Relaxed structures from a DFT study of O on C's site near the interface of SiO2 on the polar faces of 4H-SiC

They can include metastable forms and reference structures, such as a clean host or a free molecule. Learned potentials proposed many of the starting structures, and made any amorphous part.

A periodic cell (C181H16O127Si240, charge +1, net moment 1 μB), relaxed in HSE06:
564
Lattice="10.6704 11.089 0 -11.524 11.089 0 -0.8096 0.6209 25.9901" pbc="T T T"
C 4.09 4.605 0.405
C 3.631 15.723 0.514
C 0.953 5.286 0.596
C -7.93 7.629 0.634
C 3.172 7.648 0.561
C -6.591 12.735 0.648
C -4.941 6.866 0.714
C 6.147 6.862 0.688
C -2.822 9.03 0.712
C 8.271 9.034 0.708
C -3.564 12.14 0.741
C 7.532 12.133 0.749
C 4.508 12.72 0.661
C 0.541 16.39 0.731
C 1.89 2.384 0.763
C -1.085 3.056 0.796
Si 2.734 5.838 0.776
C -1.907 6.069 0.81
C 0.186 8.292 0.805
C -5.792 9.823 0.787
C 5.301 9.809 0.797
C -8.781 10.567 0.766
C 2.321 10.55 0.762
C -0.674 11.202 0.778
C 10.424 11.21 0.776
C 1.459 13.467 0.773
C -1.514 14.143 0.801
C -4.498 14.987 0.794
C 6.604 14.981 0.791
C -2.342 17.159 0.811
C -0.245 19.382 0.811
Si -7.897 14.001 1.212
Si 3.2 13.987 1.242
Si 2.323 16.944 1.177
Si -6.222 8.091 1.337
Si 4.864 8.073 1.319
Si 1.899 8.806 1.33
Si -4.063 10.329 1.275
Si 7.031 10.325 1.281
Si -5.806 16.224 1.274
Si 5.307 16.221 1.301
Si -3.675 18.412 1.345
Si 1.468 19.912 1.348
Si 0.616 3.592 1.36
Si -2.36 4.322 1.395
Si -0.2 6.576 1.401
Si -3.241 7.322 1.355
Si -1.115 9.5 1.382
Si 4.033 11.041 1.369
Si -7.064 11.052 1.361
Si 1.034 11.746 1.385
Si -10.065 11.754 1.386
Si -4.93 13.27 1.359
Si 6.167 13.266 1.365
Si 0.178 14.669 1.394
Si -2.789 15.413 1.397
Si -0.654 17.676 1.442
Si -1.543 20.593 1.38
Si -1.893 12.456 1.506
Si 9.205 12.458 1.504
C 2.322 16.935 3.128
C -3.208 7.316 3.237
C 4.84 8.044 3.218
C -6.217 8.08 3.22
C 1.926 8.762 3.233
C -4.062 10.316 3.194
C 7.026 10.309 3.199
C 4.033 11.031 3.249
C -7.065 11.056 3.241
C -4.936 13.249 3.244
C 6.166 13.243 3.247
C -7.911 14.044 3.16
C 3.192 13.987 3.169
C -5.851 16.212 3.194
C 5.301 16.204 3.201
C -3.659 18.409 3.231
C 1.478 19.901 3.235
C 0.646 3.652 3.256
C -2.356 4.362 3.268
C -0.168 6.55 3.275
C -1.091 9.516 3.263
C 1.047 11.744 3.265
C -10.055 11.769 3.265
C -1.923 12.476 3.339
C 9.18 12.488 3.338
C 0.188 14.696 3.27
C -2.803 15.45 3.268
C -0.652 17.663 3.294
C -1.527 20.615 3.262
O 2.758 5.858 3.587
Si -4.501 8.575 3.838
Si 6.586 8.568 3.84
Si 4.88 14.48 3.85
Si 1.912 15.217 3.826
Si 4.019 17.436 3.826
Si 0.216 1.906 3.923
Si 2.332 4.09 3.906
Si -0.655 4.846 3.901
Si -3.661 5.596 3.859
Si 4.492 6.36 3.92
Si 1.469 7.105 3.944
Si -1.503 7.8 3.886
Si -7.492 9.316 3.867
Si 3.608 9.312 3.881
Si 0.62 10.017 3.886
Si -2.371 10.75 3.904
Si 8.726 10.754 3.904
Si -5.352 11.522 3.866
Si 5.742 11.521 3.87
Si -8.344 12.281 3.861
Si 2.759 12.269 3.864
Si -0.216 12.98 3.926
Si -3.228 13.723 3.896
Si 7.87 13.727 3.897
Si -6.214 14.479 3.857
Si -1.084 15.935 3.896
Si -4.098 16.691 3.857
Si 1.069 18.165 3.854
Si -1.946 18.896 3.889
Si 0.191 21.119 3.883
C -3.656 5.598 5.747
C -4.506 8.568 5.734
C 6.585 8.568 5.737
C 4.884 14.473 5.746
C 1.916 15.217 5.734
C -4.088 16.686 5.746
C 4.025 17.436 5.727
C 1.065 18.166 5.746
C 0.202 1.906 5.795
C 2.343 4.122 5.772
C -0.652 4.853 5.776
C 4.463 6.35 5.776
C 1.487 7.083 5.792
C -1.507 7.803 5.767
C -7.49 9.31 5.758
C 3.607 9.304 5.771
C 0.625 10.028 5.777
C -2.371 10.753 5.78
C 8.723 10.758 5.78
C -5.353 11.508 5.755
C 5.741 11.509 5.758
C -8.339 12.27 5.76
C 2.757 12.264 5.762
C -0.225 12.986 5.796
C -3.228 13.721 5.773
C 7.869 13.725 5.773
C -6.213 14.475 5.753
C -1.083 15.94 5.771
C -1.943 18.899 5.769
C 0.193 21.124 5.774
Si 0.63 3.627 6.405
Si -2.374 4.363 6.378
Si 2.763 5.847 6.424
Si -0.228 6.578 6.398
Si -3.234 7.328 6.362
Si -6.213 8.07 6.37
Si 4.891 8.082 6.4
Si 1.909 8.813 6.418
Si -1.086 9.531 6.402
Si -4.081 10.278 6.398
Si 7.015 10.283 6.399
Si -7.058 11.027 6.393
Si 4.037 11.033 6.399
Si -10.043 11.76 6.406
Si 1.056 11.761 6.407
Si -1.944 12.484 6.388
Si 9.15 12.488 6.388
Si -4.935 13.225 6.384
Si 6.156 13.231 6.381
Si -7.903 13.975 6.413
Si 3.185 13.986 6.39
Si 0.214 14.72 6.382
Si -2.795 15.45 6.375
Si -5.784 16.195 6.389
Si 5.3 16.204 6.362
Si 2.335 16.936 6.383
Si -0.643 17.67 6.371
Si -3.66 18.419 6.366
Si 1.481 19.89 6.39
Si -1.514 20.623 6.4
C -3.234 7.336 8.235
C -2.793 15.449 8.249
C 5.299 16.204 8.241
C -0.639 17.674 8.243
C -3.663 18.424 8.237
C 0.643 3.631 8.27
C -2.366 4.36 8.251
C 2.76 5.844 8.301
C -0.214 6.583 8.26
C -6.211 8.068 8.262
C 4.888 8.07 8.281
C -9.19 8.801 8.276
C 1.909 8.803 8.294
C -1.084 9.536 8.282
C -4.082 10.282 8.286
C 7.014 10.283 8.287
C -7.062 11.025 8.285
C 4.035 11.025 8.29
C -10.044 11.763 8.291
C 1.053 11.761 8.293
C -1.946 12.481 8.256
C 9.151 12.483 8.256
C -4.942 13.217 8.262
C 6.154 13.218 8.259
C -7.908 13.976 8.298
C 3.187 13.978 8.285
C 0.218 14.72 8.256
C -5.795 16.202 8.258
C 2.332 16.934 8.277
C -1.513 20.627 8.28
Si -1.939 6.117 8.832
Si -1.482 14.196 8.849
Si -4.528 14.945 8.844
Si 6.563 14.95 8.837
Si -2.36 17.206 8.825
Si -1.06 3.106 8.856
Si 1.05 5.347 8.928
Si -4.934 6.835 8.888
Si -7.908 7.568 8.915
Si 3.191 7.572 8.934
Si 0.197 8.305 8.912
Si -2.801 9.048 8.904
Si -5.788 9.786 8.922
Si 5.311 9.792 8.932
Si -8.764 10.524 8.916
Si 2.333 10.53 8.926
Si -11.761 11.268 8.909
Si -0.663 11.269 8.91
Si -3.648 12.008 8.918
Si 7.448 12.01 8.918
Si -6.638 12.74 8.949
Si 4.456 12.746 8.944
Si -9.614 13.49 8.934
Si 1.484 13.494 8.926
Si -7.486 15.697 8.935
Si 3.606 15.701 8.918
Si 0.627 16.438 8.91
Si -5.356 17.924 8.9
Si -0.228 19.392 8.9
Si -3.226 20.138 8.905
C -1.045 3.094 10.711
C -1.936 6.122 10.675
C -1.47 14.183 10.706
C -4.54 14.937 10.688
C 6.556 14.938 10.683
C -2.361 17.211 10.669
C 1.052 5.343 10.827
C -4.931 6.832 10.78
C -7.904 7.569 10.816
C 3.194 7.57 10.829
C 0.194 8.296 10.795
C -2.801 9.046 10.795
C -5.788 9.785 10.822
C 5.31 9.787 10.829
C -8.769 10.526 10.8
C 2.329 10.527 10.807
C -11.765 11.276 10.796
C -0.668 11.276 10.797
C -3.645 12.013 10.824
C 7.452 12.013 10.824
C -9.616 13.5 10.832
C 1.481 13.501 10.827
C -7.484 15.699 10.831
C 3.612 15.7 10.82
C 0.625 16.433 10.815
C -5.357 17.921 10.789
C -0.232 19.385 10.786
C -3.228 20.136 10.795
C -6.643 12.74 10.87
C 4.453 12.742 10.867
Si -2.366 4.355 11.094
Si -2.79 15.445 11.093
Si -5.326 5.095 11.386
Si -0.26 6.562 11.402
Si -3.217 7.301 11.388
Si -9.2 8.8 11.416
Si 1.896 8.803 11.425
Si -1.085 9.545 11.397
Si -4.077 10.281 11.439
Si 7.022 10.282 11.442
Si -10.052 11.764 11.409
Si 1.045 11.768 11.409
Si -5.75 16.183 11.394
Si -0.684 17.651 11.395
Si -3.64 18.389 11.389
Si -1.51 20.632 11.394
Si -1.51 1.426 11.456
Si 0.602 3.621 11.462
Si 2.765 5.845 11.462
Si -6.196 8.062 11.462
Si 4.903 8.063 11.471
Si -7.075 10.998 11.481
Si 4.022 11.002 11.485
Si -1.937 12.516 11.454
Si -4.917 13.254 11.455
Si 6.179 13.255 11.451
Si -7.922 13.99 11.506
Si 3.174 13.993 11.5
Si 0.177 14.713 11.456
Si 2.338 16.934 11.451
C -2.358 4.337 12.815
C -2.784 15.428 12.814
C -5.28 5.082 13.263
C -0.286 6.531 13.298
C -3.197 7.269 13.279
C -9.22 8.796 13.287
C 1.877 8.797 13.294
C -1.082 9.559 13.262
C -4.078 10.28 13.324
C 7.021 10.281 13.326
C -10.048 11.766 13.262
C 1.048 11.768 13.262
C -5.705 16.171 13.269
C -0.712 17.62 13.292
C -3.622 18.358 13.28
C -1.507 20.647 13.259
C -1.515 1.452 13.428
C 0.562 3.625 13.408
C 2.784 5.86 13.36
C -6.178 8.055 13.4
C 4.92 8.056 13.406
C -7.078 10.979 13.4
C 4.019 10.981 13.402
C -1.942 12.542 13.426
C -4.903 13.267 13.381
C 6.194 13.267 13.379
C 0.137 14.716 13.405
C 2.357 16.948 13.352
C -7.942 14.01 13.461
C 3.155 14.012 13.458
Si -0.905 4.792 13.845
Si -3.46 5.436 13.789
Si -1.503 7.815 13.843
Si -1.329 15.882 13.841
Si -3.884 16.526 13.791
Si -1.927 18.903 13.842
Si -2.743 2.881 13.873
Si -6.543 6.298 13.917
Si 4.556 6.298 13.923
Si 1.419 7.072 13.896
Si -10.479 10.045 13.88
Si 0.616 10.048 13.883
Si -2.369 10.775 13.927
Si 8.73 10.774 13.928
Si -3.168 13.971 13.873
Si 0.994 18.161 13.89
Si 0.224 1.872 13.992
Si 2.245 4.196 14.039
Si -4.434 8.526 13.956
Si 6.666 8.527 13.959
Si -7.543 9.214 14.03
Si 3.555 9.216 14.035
Si -5.356 11.518 13.964
Si 5.742 11.519 13.965
Si -8.364 12.235 13.961
Si 2.733 12.238 13.96
Si -0.203 12.963 13.991
Si -6.175 14.504 13.961
Si 4.921 14.505 13.957
Si 1.818 15.286 14.038
C -2.38 4.406 15.13
C -2.802 15.496 15.13
H 1.257 7.144 15.343
H 0.835 18.232 15.337
O -6.305 6.16 15.543
O 4.793 6.161 15.549
O -1.559 7.944 15.471
O -10.429 10.212 15.522
O 0.668 10.217 15.525
O -1.982 19.032 15.471
O 0.426 1.654 15.65
O -4.106 8.561 15.584
O 6.995 8.56 15.587
O -7.776 8.936 15.644
O 3.323 8.937 15.649
O -2.364 10.512 15.555
O 8.737 10.51 15.556
O -5.466 11.532 15.578
O 5.632 11.532 15.579
O -8.574 12.114 15.589
O 2.523 12.119 15.587
O -0.001 12.748 15.649
O -6.015 14.718 15.59
O 5.084 14.719 15.585
O 1.986 4.485 15.65
O 1.56 15.573 15.652
Si -2.611 9.002 16.121
Si -3.034 20.09 16.123
H -2.397 4.447 16.215
Si -9.998 11.629 16.215
Si 1.1 11.635 16.215
H -2.818 15.537 16.215
Si -6.345 16.001 16.519
Si 4.754 16.002 16.513
H -0.706 1.76 17.086
Si 2.391 5.135 17.086
O 2.434 6.749 17.083
Si -8.027 8.242 17.104
Si 3.07 8.244 17.109
Si -5.306 11.833 17.142
Si 5.785 11.835 17.143
H -1.131 12.854 17.086
Si 1.967 16.222 17.089
O 2.01 17.836 17.078
O -4.076 12.86 17.319
O 7.015 12.861 17.32
O -7.655 15.659 17.398
O 3.446 15.657 17.395
O -4.834 5.275 17.648
O -2.347 8.941 17.687
O -6.638 12.541 17.746
O 4.452 12.547 17.743
O -5.263 16.361 17.654
O -2.774 20.03 17.689
O -6.569 8.184 17.783
O 4.525 8.184 17.794
O -9.879 11.486 17.815
O 1.222 11.494 17.814
O -1.089 1.54 17.944
O -5.028 10.399 17.852
O 6.058 10.403 17.858
O -1.511 12.633 17.945
O -9.023 9.091 18.055
O 2.073 9.095 18.057
O 1.491 4.581 18.309
O 1.077 15.678 18.323
Si -2.922 13.243 18.38
Si 8.172 13.241 18.38
O -2.39 3.774 18.504
O -2.817 14.865 18.505
Si -5.524 9.064 18.627
Si 5.569 9.067 18.636
O -2.153 6.475 18.707
O -2.588 17.562 18.703
Si -2.714 7.981 18.928
Si -9.626 10.312 18.931
Si 1.473 10.319 18.93
Si -3.141 19.07 18.931
O -4.324 8.065 19.033
O -4.751 19.16 19.039
Si -6.982 13.299 19.139
Si 4.117 13.305 19.139
Si -5.228 5.035 19.242
Si -5.658 16.121 19.248
O -8.544 13.686 19.258
O 2.557 13.694 19.272
O -6.058 14.57 19.414
O 5.047 14.572 19.409
Si -2.411 5.067 19.479
Si -2.84 16.157 19.48
Si 1.872 3.699 19.627
O 0.062 10.02 19.646
Si 1.453 14.799 19.646
H -6.278 5.933 19.715
H -6.705 17.021 19.722
O -0.364 21.102 19.651
O -3.355 12.548 19.776
O 7.739 12.545 19.776
O -6.239 9.554 19.973
O 4.857 9.555 19.986
O -3.885 5.225 20.126
O -4.313 16.31 20.13
O 0.52 2.995 20.17
O -8.593 10.647 20.154
O 2.505 10.655 20.154
O 0.098 14.096 20.184
O -2.055 8.591 20.256
O -6.582 12.25 20.291
O 4.524 12.252 20.285
O -2.478 19.67 20.26
O -1.322 4.839 20.643
O -1.748 15.937 20.643
Si -7.045 10.756 20.66
Si 4.052 10.764 20.663
O 2.423 4.652 20.847
Si -1.012 9.688 20.802
Si -1.438 20.769 20.809
O 2.004 15.742 20.874
Si -0.519 3.582 21.275
O -1.853 10.974 21.306
O 9.236 10.964 21.305
Si -2.852 12.25 21.273
Si 8.241 12.243 21.272
Si -0.946 14.685 21.286
O -1.554 2.444 21.731
O -1.984 13.544 21.734
O 1.034 6.678 21.76
O 0.634 17.784 21.767
Si 1.648 5.228 22.15
O -0.24 9.011 22.058
O -0.666 20.101 22.069
O -6.572 10.656 22.209
O 4.517 10.675 22.215
O -4.174 12.016 22.202
O 6.92 12.021 22.206
Si 1.226 16.328 22.174
O 0.413 4.198 22.472
O -0.019 15.304 22.484
Si 0.172 7.625 22.745
Si -0.227 18.724 22.761
Si -5.467 11.499 23.053
Si 5.618 11.526 23.058
O -1.173 6.806 23.189
O -1.546 17.882 23.223
O 2.561 5.469 23.468
O 2.103 16.57 23.514
O 4.786 12.652 23.836
O -6.303 12.599 23.859
O 1.139 7.913 24.028
O 0.723 19.013 24.048
O -2.38 4.461 24.105
O -2.697 15.555 24.128
O 3.94 8.195 24.241
O -7.328 14.762 24.162
O -1.353 2.054 24.339
O -6.029 6.003 24.326
O -7.16 8.202 24.289
O -4.416 8.237 24.303
O -8.723 10.129 24.348
O 2.371 10.147 24.282
O -4.916 10.635 24.29
O 6.157 10.659 24.301
O -11.101 11.277 24.347
O -0.003 11.264 24.35
O -1.781 13.121 24.339
O 3.717 14.795 24.254
O -6.415 17.097 24.268
O -4.839 19.349 24.293
Si -1.589 5.868 24.429
O -2.374 10.367 24.363
O -8.899 12.691 24.385
O 2.194 12.697 24.395
O -2.816 21.487 24.357
Si -7.783 16.231 24.527
Si -1.931 16.968 24.488
Si 3.251 16.264 24.616
Si 2.443 8.597 24.705
Si -7.431 13.287 24.745
Si -5.783 7.521 24.835
Si 5.322 7.526 24.801
Si -8.659 8.574 24.774
Si -3.773 9.663 24.845
Si 7.314 9.69 24.842
Si 3.658 13.298 24.763
Si -9.601 11.338 24.913
Si 1.498 11.336 24.904
Si -1.469 11.632 24.904
Si 9.628 11.65 24.901
Si -2.331 3.13 25.061
Si -2.734 14.216 25.066
O -0.196 5.547 25.217
O -0.527 16.754 25.312
O -2.546 6.785 25.368
O -4.09 13.246 25.359
O 7.005 13.229 25.364
O -2.968 17.856 25.371
H 0.995 3.004 25.659
H -0.645 8.881 25.7
H 4.466 10.441 25.694
H -6.63 10.456 25.684
H 0.567 14.098 25.669
H -5.275 15.595 25.689
H 5.822 15.588 25.687
H -1.073 19.957 25.707
